Ba2ScO3F [P4/nmm, No. 129]
functional: r2SCAN+D3(BJ)
atomic volume: 17 A^3/atom

Ca2MgPAs [Cmc21]
functional: PET-OMat-S (machine-learned potential)
lowest ω_opt(Γ) (< 0 if imaginary): 92.16 cm-1
average lattice thermal conductivity at 300 K: 2.746 W m⁻¹ K⁻¹
isotropic average of the lattice thermal conductivity tensor at 300 K in the absence of isotopic disorder: 2.769 W m⁻¹ K⁻¹

In2AlN3 [P3m1, No. 156], uniaxially strained by -1% along [0001]
functional: AM05
atomic volume: 14 A^3/atom

In3BSbAs3 [Amm2, No. 38]
functional: r2SCAN
remark: without LO-TO splitting
highest Γ-point phonon frequency: 501 cm-1

Ag3NbSe2Te2 [Cmm2]
functional: LDA
remark: doubtful
electron effective mass m*: 0.99 mₑ

Ru3Rh2Ag [P3m1, No. 156]
functional: MACE-MPA-0 (machine-learned potential)
lowest ω_opt(Γ) (< 0 if imaginary): 59.00 cm-1

ScAlB2N4 [Pm, No. 6]
functional: MS-PBEl
calculated smallest direct gap: 2.560 eV

tetragonal perovskite lead titanate, uniaxially strained by +2% along [100]
functional: HSE06
calculated electronic band gap: 3.0 eV

strontium titanate [P2_1/m, No. 11]
functional: LC-ωPBE
calculated electronic band gap: 11.2 eV
experimental value: SrTiO3 (cubic perovskite): band gap 3.3 eV (stated as direct at zone centre)

Cs2Ba2AsSb [P4mm, No. 99]
functional: EV93
calculated electronic band gap: 1.4 eV

HfWN2 [P-6m2, No. 187]
functional: optB88-vdW
electronic density of states near the Fermi level (within about 0.2 eV): 0.405 states/eV per atom
mean Fermi velocity ⟨vF⟩: 5.988 10⁵ m/s

ordered Ta0.5Nb0.5Au [P4/mmm, No. 123]
functional: TPSS
formation energy per atom: -0.1 eV per atom